DFT results

crystal; symmetry; functional; remark; energy relative to the ordered P3121 structure [meV/atom]
monoclinic GaTaO4; C2, #5; DFT-PBEsol; doubtful: it includes the strain energy of another functional's geometry; -10.25